Simulation summary

Task: estimate the PET-OMat-S (machine-learned potential) result for Ti₂W₅ (Fmmm).
Answer: compression modulus 224 GPa

Q: What does DFT-PBEsol give for AlPb₂NbO₆ (Amm2) (in the ScPb₂NbO₆ lattice)?
A: The calculated direct gap Eg,dir is 2.350 eV.

Task: estimate the HSEsol result for Pd4Ag5 (Immm) (on the lattice of Pd4Cu5).
Answer: average DOS within approximately ±0.2 eV of the Fermi level 0.204 states/eV per atom

Q: What does GW (G0W0@PBE) give for Li₃N (P6/mmm) (biaxial ε∥ = +1.2%, (0001) plane)?
A: The calculated direct gap Eg,dir is 1.946 eV.

Task: estimate the r2SCAN+D3(BJ) result for HgTcF₆ (C2/m) (applied [001]–[010] shear of +2.25%).
Answer: average distance from each atom to its closest neighbor 1.962 Å, shortest F–neighbor distance in the first coordination shell 1.855 Å and distance from fluorine to the furthest atom in its first coordination sphere 1.947 Å

Q: What does rev-vdW-DF2 give for In₃AuAl₃Ge₂ (P6̄2m) (biaxial ε∥ = -2.4%, (101̄0) plane)?
A: The average DOS within approximately ±0.2 eV of the Fermi level is 0.356 states/eV per atom.

Q: What does mTASK give for TeSe₃O (P1) (+3% uniaxial strain parallel to [010])?
A: The directional harmonic mean hole mass ⟨1/mh*⟩⁻¹ is 0.827 m_e.

Q: What does DFT-PBEsol give for Sr₂SiCN₄ (C2/m) (biaxial ε∥ = -0.8%, (001) plane)?
A: The distance from carbon to the furthest atom in its first coordination sphere is 1.241 Å and the εzz (z normal to the (001) plane) is 1.930 %.

Task: estimate the rev-vdW-DF2 result for In₂ZrSe₃ (P2₁/m) (biaxial ε∥ = -1.2%, (010) plane).
Answer: volume 26.6 A^3/atom

Q: What does DFT (r2SCAN) give for ZrTaNi₂Ge₄ (P4mm)?
A: The ΔEf is -0.43 eV/atom.

Task: estimate the PET-MAD-S 1.6 (machine-learned potential) result for Ag₂SbAsSe₄ (Imma) (remark: without LO-TO splitting).
Answer: highest optical phonon frequency at Γ 178 cm-1

Task: estimate the DFT-PBEsol result for Ba2IrO4 (I4/mmm) (+1.6% biaxial strain in the (100) plane).
Answer: volume 15.2 A^3/atom